First-principles data

LaRh₂Al₂ (P4/nmm, tetragonal)
functional: DFT-r2SCAN
net moment: 0.00 μB per atom

Li₄Mn₃O₇ (P-1, triclinic)
functional: r2SCAN+U
remark: the magnetic order is undecided
net moment: 0.21 μB per atom